Calculations on a Ga atom (neighbours O at 1.87, 1.88, 2.12 and 2.16 Å; H at 1.59 Å; nearest metal Zn at 3.00 Å; 1.59 Å from the defect) at an O vacancy holding one H (charge +1; as H on metal; the missing O was bonded to 1 In and 2 Ga; nearest metals Ga at 1.8 Å, In at 2.3 Å, Zn at 2.8 Å, Zn at 2.8 Å and Zn at 3.1 Å) in amorphous multicomponent oxide with In, Ga and Zn cations in a mole ratio of 1:2:1 with r2SCAN (remark: such values missed their lab check; a learned potential made the glass) yield a quadrupole coupling C_Q of ⁷¹Ga of 30.0 MHz and a field-gradient asymmetry η of 0.50.